{"compound": "C₂GaInNb₄", "space_group": "No. 187", "method": "HISS", "density of electronic states g(E) within roughly 0.4 eV on either side of the Fermi level [states/eV per atom]": 0.325}
{"compound": "CoU", "space_group": "No. 199", "system": "(110) surface plane, 13.2 Å slab", "method": "GGA-PBEsol", "E_surf [J/m^2]": 2.27}
{"compound": "Sr2Au4Ga3Al", "space_group": "C222", "system": "In substituting for Au (site 3 of 3), 1 in 12", "method": "r2SCAN meta-GGA", "energy of substitution [eV]": 0.88}
{"compound": "HfPd₄Pt₃", "space_group": "No. 12", "system": "Ti_Hf, on 1 of 4 sublattice sites", "method": "HSE06 hybrid DFT", "density of electronic states g(E) within roughly 0.4 eV on either side of the Fermi level [states/eV per atom]": 0.534}
{"compound": "ClI₃K₄", "space_group": "No. 221", "method": "MS2", "remark": "doubtful: it includes the strain energy of another functional's geometry", "formation energy [eV/atom]": -1.75}
{"compound": "NpCu2Ge2", "space_group": "I4/mmm", "method": "DFT-LDA", "remark": "doubtful: it includes the strain energy of another functional's geometry", "formation energy [eV/atom]": -0.05}
{"compound": "4H-Ge", "system": "(101̄1) surface plane, H-terminated 10.9 Å slab", "method": "WC", "E_vac − E_CBM [eV]": 3.56}
{"compound": "Al₆NiRu₃", "space_group": "No. 38", "method": "PBEsol+DMFT", "long-time d-shell moment in the paramagnet (maximum over sites) [Bohr magnetons]": 0.117, "largest unscreened (instantaneous) d-shell local moment [Bohr magnetons]": 1.369}
{"compound": "Ag₂LiRb₃Sb₂", "space_group": "No. 6", "method": "HSE06 hybrid DFT", "remark": "doubtful: two programs disagree under PBEsol", "lattice constant a [Å]": 7.014}
{"compound": "Se₆Sn₂Te", "space_group": "No. 12", "method": "rVV10", "formation energy [eV/atom]": -0.19}
{"compound": "RuV₄W", "space_group": "No. 123", "method": "r2SCAN+SOC", "remark": "doubtful: it includes the strain energy of another functional's geometry", "formation energy [eV/atom]": -0.25}
{"compound": "CoFe₄Mn₂", "space_group": "No. 5", "method": "MEAM (force field)", "volume [Å³/atom]": 11.8}